Simulation summary

compound & symmetry & system & functional & result \\
\hline
CMo$_2$ & #60 & interstitial chlorine (Cl$_\text{i}$) diffusion, highest TS for [001] diffusion, Cl coordination: 6 Mo + 4 C & r2SCAN & lower Cl vibrational frequency ħω normal to the jump path in a rigid host lattice 38 meV; higher Cl vibrational frequency ħω normal to the jump path in a rigid host lattice 56 meV \\
NV & #187 & Cl bound to the V vacancy, Cl with 6 N and 3 V neighbors & r2SCAN & smallest ħω of the three localized Cl modes in a rigid host lattice 24 meV; second-lowest of the three local vibrational mode energies of Cl (host atoms fixed) 32 meV; highest vibrational mode energy ħω of Cl (host atoms fixed) 36 meV \\